formula	space group	system	method	remark	result
(001) orthorhombic Nb₂TaGe₆ surface	C222, No. 21	13.5 Å thick film	DFT-HSE06	-	work function 4.3 eV
(001) orthorhombic Al₂Mo surface	Cmcm, No. 63	11.0 Å thick film	r²SCAN+D3(BJ)	-	work function 4.3 eV
ScInS3	Cmc21	sheet, 2 layers	HISS	-	ionization energy 7.5 eV
Mg3La4	Cmmm	Cd substituting for Mg, 1 in 12	r²SCAN+SOC	doubtful: it includes the strain energy of another functional's geometry	substitution energy -0.6 eV
orthorhombic SnGa₂ZnN₄	Pmm2, No. 25	neutral nitrogen self-interstitial (Nᵢ), 32-atom host supercell	DFT-PBEsol	-	calculated widest gap near the Fermi level 0.398 eV; calculated gap between filled and empty levels 0.000 eV
HCoO2	R-3m	(10-10) surface, 5.8 Å film	DFT-HSE06	doubtful: it includes the strain energy of another functional's geometry	surface energy 3.1 J/m2
trigonal NiRh₂	P3̄m1, No. 164	-	DFT-PBEsol	-	net moment 0.2 μB/atom
(101) tetragonal Ag₄RhSc₅ surface	P4/mmm, No. 123	6.5 Å thick film	DFT-HSE06	-	work function 3.3 eV
(110) tetragonal Co₂Mo₂W surface	I4mm, No. 107	4.4 Å thick film	mBEEF	-	calculated band gap 0.0 eV
orthorhombic strontium tin oxide	Imma, No. 74	substitutional rhodium on the tin site (Rh_{Sn}), 12.5% Rh doping	DFT-PBEsol	-	net spin moment of the cell 1 μB; largest spin moment on one atom 0.527 μB
tetragonal AlZn₃Cu₄Ca₂	P4̄m2, No. 115	substitutional gallium on the aluminum site (Ga_{Al}), substitution level 1/4	r²SCAN+rVV10	-	density of states within about 0.4 eV of the Fermi level 0.428 states/eV per atom
Hf3Ti2In	-	(010) film, about 13 Å thick ({110} on the underlying tetragonal axes), with Al for the outermost Ti	DFT-HSE06	-	density of states within about 0.2 eV of the Fermi level 0.953 states/eV per atom
monoclinic Ga₇PAs₅Sb	Cm, No. 8	neutral vacancy on the arsenic sublattice (V_{As}) (site 2 of 5), 42-atom host supercell	TASK	-	calculated widest gap near the Fermi level 0.392 eV; calculated gap between filled and empty levels 0.000 eV
orthorhombic NbCu₃S₂Te₂	Cmm2, No. 35	-	DFT-r2SCAN	-	lattice constant a 7.959 Å; lattice constant b 8.290 Å; lattice constant c 5.693 Å
monoclinic Ru₂La₂CGe₂	C2/m, No. 12	substitutional sulfur on the carbon site (S_{C}), substitution level 1/4	DFT-r2SCAN	-	density of states within about 0.4 eV of the Fermi level 0.507 states/eV per atom
Cu3Au-type Pt₃Mg	-	neutral vacancy on the magnesium sublattice (V_{Mg}), 32-atom host supercell	DFT-PBEsol	-	density of states within about 0.4 eV of the Fermi level 0.784 states/eV per atom
tetragonal Ni₄Pt₇CoFe₂	P4mm, No. 99	-	SevenNet-l3i5 (machine-learned potential)	-	elastic constant C44 110.2 GPa; Poisson's ratio (Hill average) 0.308
(100) orthorhombic sodium iron trifluoride surface	Pnma, No. 62	11.3 Å thick film	DFT-r2SCAN	-	net moment 0.8 μB/atom
(112̄0) trigonal ZrHfAsP surface	P3̄m1, No. 164	5.5 Å thick film	DFT-r2SCAN	-	density of states within about 0.2 eV of the Fermi level 0.374 states/eV per atom
trigonal MnFrO₆At	P312, No. 149	neutral manganese self-interstitial (Mnᵢ), 27-atom host supercell	DFT-r2SCAN	not the ground state	largest shift of a host atom 0.467 Å
Zr3MoRu2Si3	Cm	neutral Zr vacancy (site 1 of 2), 27-atom cell	MVS	-	density of states within about 0.4 eV of the Fermi level 0.531 states/eV per atom
(110) monoclinic AgCaSr surface	C2/m, No. 12	12.1 Å thick film	DFT-PBEsol	-	mean distance to the nearest neighbour 3.062 Å; distance between the film's outermost nuclei 11.11 Å; shortest distance between two atoms 2.903 Å
trigonal Ti₃ZrSb₂P₂	P3m1, No. 156	neutral antimony-on-phosphorus antisite defect (Sb_{P}) (next to 6 Ti), 32-atom simulation cell, with respect to the elemental phases	MACE-MPA-0 (machine-learned potential)	-	defect formation energy 2.3 eV
cubic CoMnCrSi	F4̄3m, No. 216	neutral manganese-on-silicon antisite defect (Mn_{Si}), 32-atom host supercell	r²SCAN+rVV10	doubtful: the run may have ended in a false, metastable or unconverged electronic or spin state	density of states within about 0.4 eV of the Fermi level 0.415 states/eV per atom; spin polarisation near the Fermi level 48.38 %; net spin moment of the cell 66.99 μB; largest spin moment on one atom 3.645 μB